DFT results

rev-vdW-DF2 predicts that CH₃CH(CH₃)NCCH₃* on Al/Cu-terminated η2-CuAl(001), Miller indices in the b < c < a setting (remark: this method missed its lab check) has a formation energy (against CH4(g), NH3(g) and H2(g)) of 3.10 eV.
rev-vdW-DF2 gives COOH adsorbed on Al/Ru-terminated RuAl(110) (remark: this method missed its lab check) a formation energy (against H2O(g), CH4(g) and H2(g)) of 0.96 eV.
HISS predicts that near-interface O vacancy in SiO₂/Ge(001) (0.7 Å into the amorphous SiO2 from interface 2, at a site bonded to 1 Ge + 1 Si, Fermi level at the VBM of Ge, against O2 molecules) (remark: one site in one model; not checked against measurements) has a formation energy (charge +2) of 6.14 eV, a formation energy (charge +1) of 5.92 eV and a formation energy (charge 0) of 4.39 eV.
r2SCAN predicts that La_Si near the interface of SiO₂ with the polar (0001) and (000-1) faces of 4H-SiC (3.0 Å into the amorphous SiO2 from interface 2, the C face, (000-1), of 4H-SiC against SiO2, at a site bonded to 1 C + 3 O, Fermi level at the VBM of 4H-SiC, against double hcp La and Si) (remark: one site in one model; includes a wider rearrangement of the stack; not checked against measurements) has a formation energy (charge -1) of 2.80 eV.